{"formula": "Ge3 Sc2 Y3", "sg": "P6₃/mcm, No. 193", "xc": "r2SCAN meta-GGA", "remark": "the magnetic order is undecided", "net magnetic moment [μB/atom]": 0.09}
{"formula": "ordered Mg₀.₇₅Zn₀.₂₅Te(110)", "sg": "P4̄3m, No. 215", "xc": "r2SCAN meta-GGA", "surface energy [J/m2]": 0.36}
{"formula": "Ta2SiTe4", "sg": "P-1", "case": "start: HSE06", "xc": "GW (G0W0@HSE06)", "calculated band gap [eV]": 0.30}
{"formula": "Ag4CdAl3", "sg": "P3m1", "xc": "DFT (PBEsol)", "formation energy [eV/atom]": -0.06}
{"formula": "C2 N5 Ti8", "sg": "Immm, No. 71", "xc": "DFT (PBEsol)", "net magnetic moment [μB/atom]": 0.00}
{"formula": "Hf2 Te1", "sg": "P4/nmm, No. 129", "xc": "rev-vdW-DF2", "net magnetic moment [μB/atom]": 0.00}
{"formula": "B3 C1 Sc2", "sg": "P6/mmm, No. 191", "case": "species: O2", "xc": "r2SCAN meta-GGA", "energy given off on taking up O2 [eV per molecule]": 10.49, "mass that the first step takes up as O2 [%]": 8.9}
{"formula": "Bi6 S1 Te2", "sg": "P3̄m1, No. 164", "xc": "HSE06 hybrid DFT", "calculated band gap [eV]": 0.00}
{"formula": "Al1 Ga2 Ni4 P1 Si4(101)", "sg": "P4̄2m, No. 111", "case": "no spin", "xc": "r2SCAN meta-GGA", "surface energy [J/m2]": 1.39}
{"formula": "Rh3In5GaTe", "sg": "Fmm2", "xc": "RPBE", "adsorption energy of CO by RPBE [eV]": -1.39}
{"formula": "SrLa2TeO7", "sg": "Cmcm", "xc": "HSE06 hybrid DFT", "calculated least direct gap [eV]": 3.17, "density [g/cm³]": 5.97, "energy above competing phases [meV/atom]": 58}
{"formula": "Cs12 F1 H11 S6 Se4 Te1(121̄)", "sg": "Pm, No. 6", "xc": "r²SCAN+rVV10", "remark": "perhaps lowered by a distortion", "surface energy [J/m2]": 0.29}
{"formula": "Co1 Se2 Zn1", "sg": "I4̄2d, No. 122", "xc": "r²SCAN+rVV10", "formation energy [eV/atom]": -0.54}
{"formula": "Hf6Sb2N", "sg": "P21212", "xc": "r2SCAN meta-GGA", "volume [Å³/atom]": 20.6}
{"formula": "Cd3 Se6 Si2", "sg": "P3̄1c, No. 163", "xc": "r²SCAN+rVV10", "net magnetic moment [μB/atom]": 0.00}
{"formula": "Ag2 Cl4 Hg1", "sg": "Fd3̄m, No. 227", "xc": "r²SCAN+rVV10", "formation energy [eV/atom]": -0.72}
{"formula": "CoFe4Te4", "sg": "Pmm2", "xc": "r2SCAN meta-GGA", "largest atomic moment [μB]": 3.07, "magnetisation [T]": 0.00, "lead of parallel spins over the best other order [meV per magnetic atom]": -115.9}
{"formula": "Li3 Mo1 Na1 O5", "sg": "P1̄, No. 2", "xc": "r²SCAN+U", "net magnetic moment [μB/atom]": 0.00}
{"formula": "Ge2 Ni1 O6(110)", "sg": "P4₂/mnm, No. 136", "xc": "HSE06, as a correction to r²SCAN+rVV10", "ionisation energy by HSE06 [eV]": 9.14, "electron affinity by HSE06 at the most stable face [eV]": 7.48}
{"formula": "F1 Ir1 La8 Nb8 O47 Ti7", "sg": "P1, No. 1", "xc": "r²SCANh", "density [g/cm³]": 5.78}
{"formula": "lanthanum(III) chloride (LaCl₃)", "sg": "Cmcm, No. 63", "xc": "r2SCAN meta-GGA", "bulk modulus [GPa]": 23, "measured": "LaCl3 (P63/m): bulk modulus 30.1 GPa"}
{"formula": "O3 Ra1 Th1", "sg": "Pm3̄m, No. 221", "xc": "r²SCAN+rVV10", "bulk modulus [GPa]": 122}
{"formula": "Ca1 Cd2 F1 H1 Hg2 O5", "sg": "C2/m, No. 12", "xc": "r²SCAN+rVV10", "net magnetic moment [μB/atom]": 0.00}
{"formula": "As2 S1 Te2", "sg": "R3̄m, No. 166", "xc": "r²SCAN+rVV10", "calculated least direct gap [eV]": 0.81}
{"formula": "defect chalcopyrite cobalt thiogallate", "case": "neutral Ga vacancy, Ga-rich", "xc": "r2SCAN meta-GGA", "formation energy [eV]": 4.14}
{"formula": "Ni4 Sb1 Sn3 Zr4", "sg": "P4̄3m, No. 215", "xc": "r2SCAN meta-GGA", "shear modulus [GPa]": 79, "Young's modulus [GPa]": 199}
{"formula": "Cu16 Fe1 Gd7 O32", "sg": "P2, No. 3", "xc": "r²SCAN+U", "density [g/cm³]": 7.27, "energy above competing phases [meV/atom]": 21}
{"formula": "Hf2 N7 Sc6", "sg": "P3m1, No. 156", "xc": "r2SCAN meta-GGA", "shear modulus [GPa]": 134, "Young's modulus [GPa]": 327}
{"formula": "caesium oxalate (Cs₂C₂O₄)", "sg": "P2₁/c, No. 14", "case": "(010) surface plane", "xc": "r²SCAN+rVV10", "surface energy [J/m2]": 0.29}
{"formula": "Bi1 Pt1 Tl1(311)", "sg": "F4̄3m, No. 216", "xc": "r²SCAN+rVV10", "surface energy [J/m2]": 0.70}
{"formula": "CeTh3O8", "sg": "Pmmm", "xc": "HSE06 hybrid DFT", "calculated band gap [eV]": 3.43}
{"formula": "Bi4 La1 Li1 O12", "sg": "P2₁/m, No. 11", "xc": "r²SCAN+rVV10", "bulk modulus [GPa]": 74}